DFT results

compound & system & functional & remark & result \\
\hline
gas-phase abstraction Ru(dmbd)(CO)3 + Br → Ru(CH3C(CH2)C(CH2)CH2)(CO)3 + HBr & dmbd: 2,3-dimethylbutadiene & PBE0-D3(BJ)//ωB97X-D3(BJ) & the same calculation in ωB97M-V missed its lab check on transition metals' reaction enthalpies & Δ$_r$H(298 K) 18.1 kJ/mol \\
OH-terminated α-cristobalite SiO$_2$(101) with 4.9 single Si-OH groups per nm² & band of the O-H stretch of weakly hydrogen-bonded OH bonded to Si (the lower in wavenumber of 2 such; 2 modes per cell) at the reacting site before the step O-H* + MoCl5 → O-MoCl4* + HCl, 1.6 nm² cell & r²SCAN+rVV10 & such values missed their lab check in r2SCAN+rVV10 & intensity-weighted average harmonic wavenumber 3697 cm^-1; harmonic frequency with H replaced by D 2693 cm^-1 \\